freestanding ZrO2 membrane with (101) faces and 8 cation layers, derived from the polar oIII polymorph (Pca2_1), c-axis polarization, NH-for-O substitution on both sides of the slab (1 per side, cell area 37 Å²); one-shot HSE06 on r²SCAN+rVV10 orbitals and geometries (remark: not checked against measurements; includes the effect of the field from its faces' net charge; the bare film is only metastable; it may have no barrier to the lower form; only metastable); total-energy change per substitution of NH for O on the bare film, with uptake of NH3 and release of H2O (negative when energetically favoured) 0.856 eV
freestanding Hf0.5Zr0.5O2 membrane with (100) faces and 6 cation layers, derived from the polar oIII polymorph (Pca2_1), c as the polar axis, Hf layers alternating with Zr layers, each surface carrying 1 adsorbed HF per 26 Å²; LDA on r²SCAN+rVV10 geometries (remark: not checked against measurements; the bare film is only metastable); average adsorption energy E_ads per HF molecule, referenced to the clean slab (negative if favourable) -2.788 eV
freestanding HfO2 membrane with (010) faces and 6 cation layers, derived from the polar oIII polymorph (Pca2_1), c-axis polarization, NH-for-O substitution on both sides of the slab (2 per side, cell area 26 Å²); LDA on r²SCAN+rVV10 geometries (remark: not checked against measurements; the bare film is only metastable); total-energy change per substitution of NH for O on the bare film, with uptake of NH3 and release of H2O (negative when energetically favoured) 0.735 eV
a free-standing (0001) film of 6 cation layers cut from wurtzite (P63mc) ZnO, 2×2 cell, with 4 × (NH2⁻ added on the positive face and H⁺ added on the negative face) per 36 Å² cell; r²SCAN+rVV10 (remark: not checked against measurements; includes the effect of the field from its faces' net charge; the bare film is only metastable); NH3 adsorption energy per pair of charges placed on the faces, relative to the clean slab (negative if exothermic) -0.970 eV
(001)-cut slab of θ-Al2O3 (C2/m) with 6 cationic layers and vacuum on both sides, 11.8 × 2.9 × 5.6 Å cell setting, 2×1 lateral supercell, uptake of 2 H2O per 34 Å² of each surface; PBEsol on r²SCAN+rVV10 geometries (remark: the same calculation in r2SCAN+rVV10 missed its lab check); average adsorption energy E_ads per H2O molecule, referenced to the clean slab (negative if favourable) -2.311 eV